First-principles data

## low-density non-crystalline InGaZnO$_{4}$ (mass density 5.24 g/cm³), O atom (bonded to 1 In, 1 Ga and 1 Zn at 1.85 to 2.09 Å), no defects, quench #2
r²SCAN with semicore states results
remark: such values missed their lab check; a learned potential made the glass
quadrupole coupling C_Q of ¹⁷O: -2.93 MHz